compound	case	functional	remark	result
polar orthorhombic (Pca21) HfO2 with Pb on 9.38% of the cation sites and compensating vacancies on 4.69% of the O sites	zero stress, single Hf29Pb3O61 SQS, single domain, axis 1 ∥ long axis, axis 3 ∥ P (fluorite reference)	DFT (PBEsol)	not checked against measurements	piezoelectric modulus e33 -1.54 C m⁻²; piezoelectric modulus e31 -1.96 C m⁻²; piezoelectric modulus e32 -2.06 C m⁻²; piezoelectric modulus e15 -0.32 C m⁻²; piezoelectric modulus e24 0.52 C m⁻²
wurtzite AlN with Sc on 37.5% of the cation sites	stress-free, one quasi-random Al30Sc18N48 cell, single domain	DFT-LDA	-	piezoelectric modulus e33 3.02 C m⁻²; piezoelectric modulus e31 -0.84 C m⁻²; piezoelectric modulus e15 -0.24 C m⁻²; e31,eff of a substrate-clamped thin film -3.48 C m⁻²
wurtzite AlN with Zn on 4.17% of the cation sites and Ta on 2.08% of the cation sites	stress-free, one quasi-random Al45Zn2TaN48 cell, single domain	r2SCAN+rVV10	not checked against measurements	piezoelectric modulus e33 1.56 C m⁻²; piezoelectric modulus e31 -0.59 C m⁻²; piezoelectric modulus e15 -0.31 C m⁻²; e31,eff of a substrate-clamped thin film -1.07 C m⁻²
Zn-Si co-doped wurtzite AlN with 8.33% Zn and 8.33% Si on the cation sites	single-domain (0001) epitaxial film, -1% biaxial strain, alloy modeled by one Al40Zn4Si4N48 SQS	DFT (PBEsol)	not checked against measurements	piezoelectric modulus e33 1.29 C m⁻²; piezoelectric modulus e31 -0.68 C m⁻²; piezoelectric modulus e15 -0.41 C m⁻²; e31,eff of a substrate-clamped thin film -1.05 C m⁻²